Computed values

When the etch step (*O)SiF3 + CH2F2(g) → *OCH2F + SiF4(g) (CH2F2 breaking the last Si-O back bond; once the site has reacted with 1 HF) on α-quartz SiO₂(0001) with a silanol number of 9.7 OH/nm² (all geminal) (1.44 nm² cell) is calculated with r2SCAN+rVV10, the length of the new O-C bond in the product is 1.37 Å.